PBEsol ΔSCF on r2SCAN+rVV10 geometries gives a C atom (in a molecule with no bond to the surface; bonded to 3 H and C; one of 3 alike) of intact adsorbed NEt3 on amorphous SiO2 bearing 4.1 OH groups per square nanometer (coverage 0.69 per nm²) (remark: not checked against measurements; one small patch, and a learned potential made the glass; the surface is metastable, as it has a lower form; at best metastable, as a reacted form is lower) a core-level C 1s binding-energy shift (relative to C bonded to 3 H and C in gaseous NEt3) of -0.06 eV.